When an isolated slab with 6 metal-atom layers built from bulk P21/c HfO$_{2}$ in the ($\bar{1}$11) orientation (bare, doped with 2 Al for Hf and 1 O vacancy per 44 Å² cell, dopants in the second cation layer) is calculated with LDA on r2SCAN+rVV10 geometries (remark: the same calculation in r2SCAN+rVV10 missed its lab check), the segregation energy E$_{seg}$ relative to the slab centre (negative = favourable) is -0.431 eV per Al.